Simulation summary

At the HSE06 on r²SCAN geometries level, an O atom (bonded to 1 In, 1 Ga and 2 Zn; 3.62 Å from the defect) at an O vacancy (charge +2; the missing O was bonded to 1 In, 1 Ga and 1 Zn; nearest metals Zn at 2.3 Å, In at 2.6 Å, Ga at 2.7 Å, Zn at 3.2 Å and In at 3.4 Å) in amorphous InGaZnO4 (remark: such values missed their lab check; a learned potential made the glass) shows an electric quadrupole coupling constant C_Q of the O-17 nucleus of 3.16 MHz.